{"formula": "AgCl(100) surface", "case": "top Ag atom (originally bonded to 4 Cl) carrying 1 PMe3, 1.81 nm² cell", "xc": "r2SCAN+rVV10", "remark": "the whole slab distorted, so it may not be the real surface", "Bader atomic charge of Ag [e]": 0.42, "total ligand charge by Bader partitioning [e]": 0.33, "displacement of the Ag atom away from the surface [Å]": 0.23, "minimum Ag-surface bond length [Å]": 2.50, "number of bonds anchoring the silver atom to the surface that remain": 1}